compound & space group & system & functional & remark & result \\
\hline
LiCaBi & Pnma & - & PBEsol & - & theoretical band gap 0.44 eV \\
layered hexagonal MgMoN2 & - & substitutional Er impurity at the Mo site (Er_{Mo}), 1 out of 8 & r2SCAN+SOC & doubtful & net spin moment of the cell 3.355 μB; largest spin moment on one atom 2.982 μB; largest orbital moment on one atom, in size 2.265 μB \\
Cu2FeAlO4 & P-3m1 & (10-10) surface, 9.8 Å film & PBEsol & doubtful: the run may have ended in a false, metastable or unconverged electronic or spin state & surface energy 0.87 J/m² \\
Sc4PAsBi2 & P2/m & - & mBEEF & - & density of states within about 0.4 eV of the Fermi level 0.269 states/eV per atom \\
MgLa2IrRh2Ga4 & I212121 & - & PBEsol & - & volume 19.1 Å³ per atom \\
Ge2SeTe & P2_1/m & - & rev-vdW-DF2 & - & formation energy -0.16 eV per atom \\
Hf3FePt12 & P4/mmm & - & PBEsol+DMFT & - & largest lasting moment of a d shell in the paramagnet 3.127 μB; largest instantaneous moment of a d shell 3.226 μB \\
Fe4Al3 & - & film, in (001) orientation,, around 10 Å thick, {100} surface in the parent cubic setting & PBEsol+SOC & - & density of states within about 0.2 eV of the Fermi level 0.725 states/eV per atom; largest spin moment on one atom 2.009 μB; largest orbital moment on one atom, in size 0.051 μB \\